Simulation summary

1. Ru diffusion along the Σ5 (001) twist grain boundary in fcc Ir: r²SCAN (remark: this method missed its lab check; not relaxed in its magnetic state) change in diffusion activation energy from bulk to boundary (direction of lowest activation energy) -1.68 eV, activation energy in the easiest direction minus the bulk value, plus the segregation energy -1.73 eV